Simulation summary

| Formula | Case | Method | Remark | Activation barrier from the separately adsorbed reactants [eV] |
|---|---|---|---|---|
| reaction Ru(Me-amd)2(CO)2* + H* → Ru(Me-amd)(CO)2* + HMe-amd* on Ru(0001) precovered with 5.0 H per nm² | 1.59 nm² cell, HMe-amd: N,N'-dimethylacetamidine, Me-amd: N,N'-dimethylacetamidinate | RPBE//rev-vdW-DF2 | the saddle has no imaginary mode on a rigid slab; the search may have missed a lower arrangement of the layer; the barrier may be too low, as DFT didn't follow the whole path; DFT didn't follow the whole path | 0.52 |
| surface reaction MoF₅(ads) + Al(ads) → MoF₄(ads) + AlF(ads) on Mo(110) | - | optB88-vdW//rev-vdW-DF2 | the same calculation in rev-vdW-DF2 missed its lab check; only an estimate, as no saddle converged | 0.33 |